| Formula | System | Method | Remark | Transition level above valence band of amorphous InGaZnO4 (+6/+5) [eV] |
|---|---|---|---|---|
| an O vacancy with added S near the interface of amorphous SiO2 on amorphous InGaZnO4 | 6.4 Å into the amorphous InGaZnO4 from interface 1 | TASK | one site in one model; a metastable level in HSE06; the glass itself may hold the carrier; the passivant doesn't stay bonded at the defect; includes a wider rearrangement of the stack; an unsure charge correction; the same calculation in HSE06 missed its lab check | 1.96 |